r²SCAN predicts that BiPd3 (P6_3/mmc) has a cell volume per atom of 17.3 Å³ per atom.

r2SCAN+U predicts that BaCu3O12Pd4 (Im-3) has a cell volume per atom of 10.7 Å³ per atom.

r²SCAN predicts that Pr2Ni2In (P4/mbm) has a cell volume per atom of 22.0 Å³ per atom.

r²SCAN gives AgBa3O9Te2 (P-3m1) a cell volume per atom of 15.1 Å³ per atom.

r²SCAN gives GaInSc2 (P4/mmm) a cell volume per atom of 20.4 Å³ per atom.

r²SCAN gives TaCrGa (Imma) a cell volume per atom of 14.8 Å³ per atom.

r2SCAN+rVV10 predicts that KS4TlW (P2_1/m) has a cell volume per atom of 27.9 Å³ per atom.

r²SCAN predicts that NiSbTe (Pmn21) has a cell volume per atom of 22.0 Å³ per atom.

r2SCAN+rVV10 predicts that C34H8Cu4F20 (P-1) has a cell volume per atom of 11.5 Å³ per atom.

r2SCAN+rVV10 gives As2Ba2Pd (C2/m) a cell volume per atom of 28.6 Å³ per atom.

r²SCAN predicts that AlCo4GaLa2 (P-3m1) has a cell volume per atom of 19.6 Å³ per atom.

r2SCAN+U+rVV10 gives MnFeI4 (P-42c) a cell volume per atom of 38.0 Å³ per atom.